amorphous SiO2 with 4.1 F per nm², etch step (*O)2SiF2 + CF2(g) → (*O)SiF2-CF2-*O (CF2 inserting into the Si-O back bond; once the site has reacted with 1 HF), at a site with one Si that starts bonded to F at 1.56, F at 1.57, O at 1.60 and O at 1.60 Å, whose 1.60 Å bond breaks, 1.45 nm² cell by RPBE//r²SCAN+rVV10 (remark: r2SCAN+rVV10 missed its lab check on barriers; one patch of a glass that a learned potential made; one site of one small amorphous model; the surface is metastable, as it has a lower form) => intrinsic activation barrier (referenced to the adsorbed reactants) 0.73 eV, transition-state energy relative to the separated reactants 0.89 eV, reverse barrier 0.96 eV, overall energy barrier (largest rise from any state to a later one) 0.89 eV